r²SCAN run on an interstitial O2 molecule in amorphous InGaZnO4 of low density (4.75 g/cm³), charge 0, as a triplet O2 molecule, with O bonded to no metal, and O bonded to no metal (remark: a learned potential made the glass) finished: internuclear separation of the bonded O–O pair = 1.206 Å, maximum harmonic wavenumber ν̃_max of the defect atoms, host held fixed = 1599 cm-1, mean atoms-in-molecules (AIM) charge of that oxygen = -0.01 e
PBE0-D3(BJ)//ωB97X-D3(BJ) run on the gas-phase dissociative ionization e⁻ + ScCl2(SMe) → ScCl2⁺ + SMe + 2 e⁻ (remark: not checked against measurements) finished: thermochemical reaction threshold ΔE(0 K) = 10.75 eV
rev-vdW-DF2 run on V grown pseudomorphically on Nb(100) (remark: the same calculation in r2SCAN+rVV10 missed its lab check on wetting; the program warned about an electronic state) finished: cohesive energy per atom of the first monolayer on the substrate, including film–substrate bonding, vs. free atoms (positive = bound) = 5.40 eV
LAK on r²SCAN geometries run on Sb-doped Si (Fd-3m, 9.2×10²⁰ cm⁻³, 1.85 at.% substitutional Sb), regularly spaced neutral dopants, constrained to the pristine r2SCAN cell, no SO coupling (remark: not checked against measurements) finished: ΔEV on doping (host-core aligned) = -0.046 eV, fraction of spectral weight preserved at the valence band edge = 99 %, Sb character at the top of the valence band = 3.9 %, doping-induced conduction band edge shift (aligned at the host cores) = -0.070 eV, Bloch character retained by the conduction band edge = 98 %, fraction of the conduction band edge state on antimony = 5.2 %
detailed balance with unit sticking on RPBE//rev-vdW-DF2 run on [Al(N(CH₃)₂)2F] adsorbed on a γ-TiAl(110) slab terminated by Al atoms (remark: the same calculation in rev-vdW-DF2 missed its lab check on binding energies) finished: common logarithm of the desorption rate coefficient k_des in s⁻¹ at 200 °C = 3.9, common logarithm of the desorption rate coefficient k_des in s⁻¹ at 300 °C = 6.7, common logarithm of the desorption rate coefficient k_des in s⁻¹ at 400 °C = 8.6
LAK on r²SCAN geometries run on amorphous 5:1:6 indium-gallium-zinc oxide, O atom (bonded to 1 In, 1 Ga and 1 Zn; 3.25 Å from the defect) at an O vacancy holding two H (charge 0; as two H on metals; the missing O was bonded to 3 In; nearest metals In at 2.0 Å, In at 2.4 Å, In at 2.5 Å, In at 2.6 Å and In at 3.1 Å) (remark: such values missed their lab check; a learned potential made the glass; includes a lasting rearrangement of the glass) finished: ¹⁷O quadrupolar coupling constant C_Q = 2.91 MHz
rev-vdW-DF2 run on (101)-oriented alpha-cristobalite SiO₂ with 4.9 Q3 Si-OH surface sites per nm², band of the rock of CH3 bonded to N (the 3rd highest in wavenumber of 4 such; one mode per cell) at the reacting site after the step O-H* + SiMe2(NMe2)2 → O-SiMe2(NMe2)* + HNMe2, supercell cross-section 1.6 nm² (remark: such values missed their lab check in r2SCAN+rVV10; the product may have lower forms) finished: vibrational frequency in the harmonic approximation = 1083 cm-1
PBEsol ΔSCF on r²SCAN geometries run on GaN, S–H complex (S_{N}–Hᵢ), charge 0, atom: S with 4 Ga at 2.24 to 2.35 Å, part of the defect (remark: such values missed their lab check, which had only other elements) finished: S 2p BE shift referenced to the sulfur-on-nitrogen defect with charge +1 = -0.55 eV
rev-vdW-DF2 run on an antiparallel bilayer of SnS2 midway between AbC AcB and AbC BaC stacking, under a vertical pressure of 8 GPa, sites lettered from the bottom, anions in capitals (remark: not checked against measurements; sensitive to the choice of valence shells) finished: ΔE (ΔH) relative to AbC AcB stacking = 92.43 meV per unit cell, vdW gap d_vdW (atomic plane to atomic plane) = 2.404 Å
BEEF-vdW on rev-vdW-DF2 geometries run on bare anatase TiO2(101), ordered monolayer of the amine C4H11N (R-NH2 → RNH2*, R = butyl), 5.17 molecules per nm², 2 per cell (remark: not checked against measurements) finished: monolayer formation energy per molecule from the uncoated substrate and the vapor (negative values favorable) = -1.02 eV
r²SCAN run on GaSb finished: a = 6.136 Å; vs experiment: a = 6.095 Å (298 K)
HSE06 run on β-N₄Si₃, substitutional Ge on the N site (Ge_{N}), N site, CN = 3 (Si), d_avg = 1.74 Å, M = 1 μB (q = -2), 0 μB (q = -3) (remark: it has rearranged away from the named sites; one charge is never the lowest (negative U)) finished: ΔQ (-2/-3) = 2.06 amu^½ Å, largest atom displacement on changing charge state, -2/-3 = 0.18 Å